Computed values

Crystal, Space group, Case, Functional, Result
δ-GaSe, -, "ultrathin sheet, 2-layer-thick film", PBE+D3(BJ), mean distance to the nearest neighbour 2.468 Å; height between the outermost atoms 12.79 Å; mean spacing of the layers 7.963 Å
tantalum tungsten nitride (TaWN₂), P-6m2, "(11-20) slab, 7.3 Å thick film", DFT-PBE, mean distance to the nearest neighbour 2.128 Å; distance between the film's outermost nuclei 5.715 Å; shortest distance between two atoms 2.040 Å
ScPdZnAl intermetallic, F-43m, "(110) slab, 4.5 Å thick film", DFT-PBE, mean distance to the nearest neighbour 2.632 Å; distance between the film's outermost nuclei 2.730 Å; shortest distance between two atoms 2.583 Å
InSb, -, "(110) film, about 9 Å thick, with As for the outermost Sb", DFT-PBEsol, mean distance to the nearest neighbour 2.698 Å; height between the outermost atoms 7.071 Å; distance from a replaced site to the nearest atom of the rest of the film 2.646 Å
2H-TaS₂, P6₃/mmc, "ultrathin sheet, 2-layer-thick film", PBE+D3(BJ), mean distance to the nearest neighbour 2.468 Å; height between the outermost atoms 9.031 Å; mean spacing of the layers 5.891 Å
thallium tantalum sulfide (TlTaS₃), Pnma, "(010) slab, 7.1 Å thick film", DFT-PBE, mean distance to the nearest neighbour 2.417 Å; distance between the film's outermost nuclei 6.696 Å; shortest distance between two atoms 2.238 Å
NiCu2, Immm, "(100) surface, 5.0 Å film", DFT-PBEsol, mean distance to the nearest neighbour 2.408 Å; distance between the film's outermost nuclei 3.617 Å; shortest distance between two atoms 2.374 Å
thenardite (Na₂SO₄), Fddd, "(010) slab, 7.3 Å thick film", DFT-PBEsol, mean distance to the nearest neighbour 1.719 Å; distance between the film's outermost nuclei 6.639 Å; shortest distance between two atoms 1.475 Å
TaMo₂S₅Se, Cm, "ultrathin sheet, 1 layer thick", PBE+D3(BJ), mean distance to the nearest neighbour 2.427 Å; height between the outermost atoms 3.305 Å; lattice constant a 3.245 Å; lattice constant b 16.83 Å
indium telluride (InTe), P6₃/mmc, "(10-10) slab, 3.7 Å thick film", DFT-PBE, mean distance to the nearest neighbour 2.998 Å; distance between the film's outermost nuclei 1.585 Å; shortest distance between two atoms 2.998 Å
(010)-oriented Hf₄CN₃ surface, C2/m, 6.4 Å thick film, DFT (r2SCAN), mean distance to the nearest neighbour 2.136 Å; distance between the film's outermost nuclei 4.862 Å; shortest distance between two atoms 2.079 Å
copper indium aluminum oxide (Cu₃In₂AlO₆), -, "(100)-cut slab, around 14 Å in thickness, indices relative to the ordered structure's axes, outermost O exchanged for S", DFT-PBEsol, mean distance to the nearest neighbour 1.931 Å; height between the outermost atoms 14.67 Å; distance from a replaced site to the nearest atom of the rest of the film 2.110 Å
Ni3In2Bi2, C2/m, "(110) surface, 11.9 Å film", DFT-PBE, mean distance to the nearest neighbour 2.613 Å; distance between the film's outermost nuclei 10.94 Å; shortest distance between two atoms 2.567 Å
(100)-oriented D022-TiGa₃ surface, -, 9.5 Å thick film, DFT-PBE, mean distance to the nearest neighbour 2.705 Å; distance between the film's outermost nuclei 7.855 Å; shortest distance between two atoms 2.653 Å
MnFe₂Ni intermetallic, Pmmm, "(110) slab, 4.1 Å thick film", DFT-PBE, mean distance to the nearest neighbour 2.424 Å; distance between the film's outermost nuclei 3.411 Å; shortest distance between two atoms 2.385 Å
(101)-oriented ThCr2Si2-type BaZn₂As₂ surface, -, 11.7 Å thick film, DFT-PBEsol, mean distance to the nearest neighbour 2.659 Å; distance between the film's outermost nuclei 10.66 Å; shortest distance between two atoms 2.407 Å
zirconium tungsten titanium carbide (ZrW₂TiC₄), C2/m, "(010) slab, 4.7 Å thick film", DFT-PBE, mean distance to the nearest neighbour 2.109 Å; distance between the film's outermost nuclei 3.170 Å; shortest distance between two atoms 2.056 Å
RuCuAl₄ intermetallic, I422, "(100) slab, 8.9 Å thick film", DFT-PBEsol, mean distance to the nearest neighbour 2.502 Å; distance between the film's outermost nuclei 7.384 Å; shortest distance between two atoms 2.478 Å
(001)-oriented ordered Zr₀.₅Hf₀.₅O₂ surface, P2/c, 10.6 Å thick film, DFT-PBEsol, mean distance to the nearest neighbour 2.051 Å; distance between the film's outermost nuclei 8.916 Å; shortest distance between two atoms 2.042 Å
ZrNiAl intermetallic, P-62m, "(10-10) slab, 17.9 Å thick film", DFT-PBE, mean distance to the nearest neighbour 2.568 Å; distance between the film's outermost nuclei 16.50 Å; shortest distance between two atoms 2.449 Å
WC-type MoN, P-6m2, "(11-20) surface, 8.5 Å film", DFT-PBEsol, mean distance to the nearest neighbour 2.107 Å; distance between the film's outermost nuclei 6.997 Å; shortest distance between two atoms 2.066 Å
titanium molybdenum nitride (Ti₃MoN₂), Imm2, "(010) slab, 6.2 Å thick film", DFT (r2SCAN), mean distance to the nearest neighbour 2.014 Å; distance between the film's outermost nuclei 4.401 Å; shortest distance between two atoms 1.945 Å
Fe2CoNi, I-4m2, "(100) surface, 7.0 Å film", DFT-PBE, mean distance to the nearest neighbour 2.443 Å; distance between the film's outermost nuclei 5.380 Å; shortest distance between two atoms 2.402 Å
GeO₂, -, "(100)-cut slab, roughly 11 Å in thickness, outermost O sites occupied by Te", DFT-PBEsol, mean distance to the nearest neighbour 2.027 Å; height between the outermost atoms 14.66 Å; distance from a replaced site to the nearest atom of the rest of the film 3.774 Å
InGaSSe, R3m, "sheet, 3 layers", r2SCAN+D3(BJ), mean distance to the nearest neighbour 2.492 Å; height between the outermost atoms 21.20 Å; mean spacing of the layers 8.114 Å
tin oxide (SnO₂), P3₂21, "(0001) slab, 10.6 Å thick film", DFT-PBE, mean distance to the nearest neighbour 1.953 Å; distance between the film's outermost nuclei 8.152 Å; shortest distance between two atoms 1.928 Å
MoW₂SeS₅, -, ultrathin sheet, DFT-PBEsol, mean distance to the nearest neighbour 2.409 Å; height between the outermost atoms 3.288 Å; lattice constant a 5.480 Å; lattice constant b 9.492 Å; mean distance from Mo to its 6 nearest neighbours 2.418 Å; mean distance from W to its 6 nearest neighbours 2.417 Å
(100)-oriented Mg₂SnSiN₄ surface, I-4, 7.1 Å thick film, DFT-PBEsol, mean distance to the nearest neighbour 1.855 Å; distance between the film's outermost nuclei 6.356 Å; shortest distance between two atoms 1.710 Å
TiW3, C2/m, "(100) surface, 8.9 Å film", DFT (r2SCAN), mean distance to the nearest neighbour 2.679 Å; distance between the film's outermost nuclei 6.669 Å; shortest distance between two atoms 2.656 Å
TiSb2, I4/mcm, "(101) surface, 10.8 Å film", DFT-PBEsol, mean distance to the nearest neighbour 2.792 Å; distance between the film's outermost nuclei 9.405 Å; shortest distance between two atoms 2.743 Å
(110)-oriented tetragonal CrB surface, I4₁/amd, 6.1 Å thick film, DFT (r2SCAN), mean distance to the nearest neighbour 1.905 Å; distance between the film's outermost nuclei 5.113 Å; shortest distance between two atoms 1.717 Å
platinum telluride (PtTe), P6₃/mmc, "(10-10) slab, 11.0 Å thick film", DFT-PBEsol, mean distance to the nearest neighbour 2.758 Å; distance between the film's outermost nuclei 9.496 Å; shortest distance between two atoms 2.744 Å